Calculated properties

Task: estimate the r²SCAN ΔSCF on r²SCAN+rVV10 geometries result for a surface Ni atom (bonded to H and 5 Si, and to Si of the adsorbate; 0.2 Å above the adsorbate-free surface's top heavy atom) beside intact adsorbed SiH3(NEt2) on bare NiSi(010), in the setting Pnma, whose b is the shortest axis (coverage 0.89 per nm²) (remark: its lab check passed, but had no case like this; the thin slab distorts; the surface is metastable, as it has a lower form).
Answer: Ni 2p3/2 relative binding energy (substrate line set to zero) -0.45 eV, initial-state component of the Ni 2p3/2 binding energy shift with respect to the substrate line -0.26 eV and Ni 2p3/2 core-level shift from the substrate line (final-state part only) -0.19 eV

Q: What does DLPNO-CCSD(T)/CBS//B3LYP-D4 plus ωB97M-V/SMD solvation give for the conversion of H3PO4 and Sn(OH)3(OSnF3) to SnF3(OP(O)(OH)2) and Sn(OH)4 in aqueous medium (in pure water, 1 M undissociated molecules, continuum solvation only) (remark: checked against only a few measurements)?
A: The ΔG of reaction (25 °C) is 11.6 kJ/mol.

Task: estimate the ωB97X-D3(BJ) result for the O-atom transfer Ru(CO)3(g) + N2O(g) → RuO(CO)3(g) + N2(g).
Answer: length of the newly formed Ru–O bond in the first product 1.71 angstrom, Mayer bond order of the new Ru-O bond in the first product 1.66 and Hirshfeld charge q(Ru) in the first product 0.41 e

Q: What does rev-vdW-DF2//r²SCAN+rVV10 give for the removal of one surface atom as H2O(g) on initially clean rutile SnO2(110) with 2.3 adsorbed HF molecules per nm² (1.29 nm² surface cell) (remark: not checked against measurements; an upper bound; sensitive to the slab's thickness)?
A: The energy required for removal at the least strongly held site found, any ligands being taken from the surface is 3.46 eV.

Task: estimate the RPBE result for copper diffusion along the Σ5 (310)[001] symmetric tilt grain boundary in fcc iridium (remark: the same calculation in r2SCAN missed its lab check).
Answer: E_segr vs the solute in its ground-state site in bulk Ir (<0 = bound) -0.28 eV

Task: estimate the transition-state theory with Eckart tunneling on ωB97M-V//ωB97X-D3(BJ) result for the gas-phase ligand exchange HfF4 + SiH2I2 → HfF3I + SiH2FI (remark: not checked against measurements).
Answer: log10(k∞/cm³ molecule⁻¹ s⁻¹) at 100 °C -19.3, log10(k∞/cm³ molecule⁻¹ s⁻¹) at 200 °C -18.3, log10(k∞/cm³ molecule⁻¹ s⁻¹) at 300 °C -17.6 and log10(k∞/cm³ molecule⁻¹ s⁻¹) at 400 °C -17.1

Q: What does r2SCAN give for interstitial W in amorphous TiB2 (geometry-optimized from the largest cavities, site average) (remark: a learned potential made the glass)?
A: The QTAIM charge of W at the equilibrium position is 0.63 e, the atoms-in-molecules (AIM) volume of W at its stable site is 14.8 Å^3, the magnetic moment of W at rest is 0 μB and the minimum interatomic distance to W at its resting site is 2.19 angstrom.

Task: estimate the r²SCAN+rVV10 result for the band of the C-H stretch of CH2 bonded to two C (the lower in wavenumber of 2 such; one mode per cell) at the reacting site after the step Ru(chd)(CO)3 → Ru(chd)(CO)2* + CO (chd = 1,3-cyclohexadiene) on hydroxyl-covered (0001) face of alpha-Al2O3 with 15.3 bridged OH groups/nm² (cell area 1.4 nm²) (remark: such values missed their lab check in r2SCAN+rVV10; the product may have lower forms).
Answer: harmonic vibrational wavenumber ν̃ 2984 1/cm, anharmonic vibrational frequency in the Morse approximation 2849 1/cm and harmonic frequency with H replaced by D 2174 1/cm

Task: estimate the r²SCAN+rVV10 result for the reaction O-H* + SiH4 → O-SiH3* + H2 (first ligand exchange) on hydroxylated monoclinic HfO2(-111) surface bearing 2.3 terminal OH and 2.3 bridging OH per nm² (1.31 nm² supercell).
Answer: change in zero-point energy upon adsorption, before any reaction 0.13 eV and change in zero-point energy from isolated reactants to isolated products -0.13 eV

Task: estimate the rev-vdW-DF2//r²SCAN+rVV10 result for the etch step *TaF4 + *F → TaF5(g) (the Ta is an adatom, and takes F from the terrace) on Ta(110) with 0.8×10¹⁴ cm⁻² F adsorbed on the terrace (1.23 nm² surface cell) (remark: not checked against measurements; other bonds change too).
Answer: energy change of reaction through to fully separated products 2.85 eV, energy of reaction to the adsorbed products, desorption energy not included 0.34 eV, desorption energy of the gaseous reaction product 2.52 eV and energy cost of releasing the gaseous product from its lowest adsorbed form found 1.68 eV

Q: What does HSE06 on r²SCAN geometries give for an O atom (bonded to 2 In and 1 Zn; 3.03 Å from the defect) at an O vacancy (charge +2; the missing O was bonded to 2 In, 1 Ga and 1 Zn; nearest metals In at 2.3 Å, In at 2.5 Å, Ga at 2.5 Å, Zn at 2.5 Å and In at 3.3 Å) in amorphous oxide with a metal composition of In:Ga:Zn = 1:2:1 (remark: such values missed their lab check; a learned potential made the glass)?
A: The ¹⁷O quadrupole coupling C_Q (eQV_zz/h) is 5.42 MHz.

Task: estimate the HSE06 ΔSCF on r²SCAN+rVV10 geometries result for a C atom (in C2H6Al; bonded to 3 H and Al; one of 2 alike) of reacted AlMe3 (split into C2H6AlBr (with Br from the slab, with no bond to the surface) and CH3 (on Si)) on Si(100)-(2×1), with one Br on each dimer atom (coverage 0.85 per nm²) (remark: not checked against measurements; other products may be lower).
Answer: C 1s binding energy shift relative to C bonded to 3 H and Al in gas-phase trimethylaluminum -0.77 eV

Q: What does HSE06 on r²SCAN geometries give for an O atom (bonded to 3 In; 2.92 Å from the defect) at an O vacancy (charge +2; the missing O was bonded to 2 In and 2 Zn; nearest metals Zn at 2.3 Å, In at 2.4 Å, In at 2.4 Å, Zn at 2.7 Å and In at 3.8 Å) in amorphous In-Zn oxide (In:Zn = 5:1) (remark: such values missed their lab check; a learned potential made the glass; the sign means little, as η is near 1)?
A: The ¹⁷O quadrupole coupling C_Q (eQV_zz/h) is -4.94 MHz.

Task: estimate the binary-encounter-Bethe (BEB) theory on G0W0 levels//ωB97X-D3(BJ) result for gaseous BMe2(tBu) (name: (tert-butyl)dimethylborane) (remark: not checked against measurements).
Answer: Maxwellian-averaged ionization rate coefficient at an electron temperature of 2 eV 3.4e-16 m³/s, Maxwellian-averaged ionization rate coefficient at an electron temperature of 3 eV 3.3e-15 m³/s, Maxwellian-averaged ionization rate coefficient at an electron temperature of 5 eV 2.5e-14 m³/s and Maxwellian-averaged ionization rate coefficient at an electron temperature of 10 eV 1.4e-13 m³/s

Task: estimate the ωB97M-V/SMD//B3LYP-D4 result for the aqueous cleavage of the Si-H bond of SiH2(GeH3)-H (a cluster model of SiGe) by OH⁻ with N(CH3)4⁺ (3 further explicit waters, etchant at 1 mol/L, its parts already together, associative path) (remark: this method missed its lab check; in ωB97M-V/SMD it lies below a neighboring minimum, so is no barrier from that side).
Answer: Gibbs free energy of TS3 (H transfer) relative to the separated reactants at 25 °C 45.0 kJ/mol

Q: What does PBEsol give for diffusion of the pair of substitutional S and a vacancy on Co sites along the Σ11 (113)[1-10] symmetric tilt grain boundary in fluorite CoSi2 (remark: not checked against measurements; a path might leave an antisite behind; not relaxed in its magnetic state; a lower path may exist)?
A: The migration energy barrier in the [33-2] direction is 4.35 eV, the migration barrier along the easiest direction, referenced to bulk is 1.80 eV and the migration barrier in the easiest direction minus the bulk's, plus the segregation energy is -0.32 eV.

Q: What does DD-PBE0 on HSE06 geometries give for the complex formed by Be at the Si position and Mg at the Si position (Be(Si)–Mg(Si)) in 4H-carborundum (4H polytype, charge -1, spin 1/2, on the hexagonal site of Si and the hexagonal site of Si, about C1 symmetry, nucleus: C with 1 Be at 1.78 Å, 2 Si at 1.86 Å and 1 Mg at 2.19 Å, 3.6 Å from the atom with the most spin) (remark: may be spin-contaminated)?
A: The ¹³C Fermi contact term a is 4.47 MHz, the b(¹³C) (where A∥ = a + 2b) is 16.4 MHz and the site spin magnetisation (Voronoi-cell integration) is 0.173 electrons.

Q: What does r2SCAN give for an O atom (bonded to 3 In; 3.22 Å from the defect) at interstitial H (charge -1; as a hydroxyl; nearest metals In at 2.6 Å, In at 2.7 Å, In at 2.7 Å, In at 2.8 Å and In at 2.9 Å) in amorphous In2O3 (remark: not checked against measurements; a learned potential made the glass; it may ionize in a larger cell; metals trap two of the electrons, and in HSE06 such forms are almost never as stable as charge +1; includes a lasting rearrangement of the glass; without the cell's charged background, about 0.2 eV higher per unit of positive charge; with the core hole its sign may differ)?
A: The initial-state O 1s core-level binding energy shift relative to the O average in the defect-free film is -0.88 eV and the initial-state chemical shift of the O 1s XPS binding energy from the same atom's defect-free value is -0.19 eV.

Task: estimate the r²SCAN ΔSCF result for a sulfur–zinc divacancy (v(S)–v(Zn)) in zinc-blende ZnS (F-43m) (charge -2, atom: S with 3 Zn at 2.26 Å, 2.2 Å from the defect) (remark: such values missed their lab check, which had only other elements).
Answer: S 2p binding energy shift with respect to the pristine bulk -1.56 eV, initial-state component of the sulfur 2p XPS chemical shift, referenced to the defect-free host -1.61 eV and final-state contribution to the S 2p core-level shift relative to the perfect crystal 0.05 eV

Task: estimate the HSE06 result for La on Hf's site next to Y on Hf's site in HfSiO4 (I41/amd) (in its lowest form at each charge) (remark: the supercell may bias an open shell's anisotropy; not checked against measurements).
Answer: sensitivity of the defect formation energy to biaxial tensile strain in the (001) plane, charge state -1, electron chemical potential at the VBM -468 meV/%, dE_f/dε for uniaxial stress ∥ [100] (ε > 0 in tension, q = -1, EF = E_VBM, min. over orientations) -238 meV/% and upper limit over orientations of the formation energy vs. tensile strain slope, uniaxial stress along [100], charge -1, Fermi energy at the valence band edge -207 meV/%

Task: estimate the PBEsol result for the band of the antisymmetric deformation of CH3 bonded to N (12 modes per cell) at the reacting site before the step O-Mo(NMe2)3* → O-MoH(NMe2)2* + MeN=CH2 (earlier: Mo(NMe2)4 binds at O-H and loses NMe2 as HNMe2) on α-cristobalite SiO2(101) surface with 4.9 single silanol groups per nm² (cell area 1.6 nm²) (remark: not checked against measurements).
Answer: infrared band strength per cell for out-of-plane polarisation 30 km/mol

Task: estimate the r²SCAN+rVV10 result for Tm-doped polar orthorhombic HfO2 (Pca2₁) with Tm on 6.25% of cation sites and charge-compensating vacancies on 1.56% of O sites (fully relaxed, single Hf30Tm2O63 SQS).
Answer: volume per cation 33.42 Å^3 and mean polar displacement of the anions from their fluorite sites 0.273 angstrom

Task: estimate the DD-PBE0 on r²SCAN geometries result for interstitial Ni in amorphous Al3O3N (defect charge +2, EF at mid-gap, mean over cells (lowest-energy site in each)) (remark: not checked against measurements; a learned potential made the glass; the glass settled further in some cells).
Answer: dissolution energy with respect to a free Ni atom -2.30 eV

Q: What does LAK on r²SCAN geometries give for an O atom (bonded to 1 In and 3 Zn; 3.69 Å from the defect) at an O vacancy holding two H (charge 0; as two H on metals; the missing O was bonded to 1 Ga and 3 Zn; nearest metals Ga at 1.6 Å, Zn at 2.1 Å, Zn at 2.2 Å, Zn at 2.7 Å and Zn at 3.4 Å) in amorphous In-Ga-Zn oxide (In:Ga:Zn = 1:3:6) (remark: such values missed their lab check; a learned potential made the glass)?
A: The ¹⁷O quadrupole coupling C_Q (eQV_zz/h) is -2.75 MHz.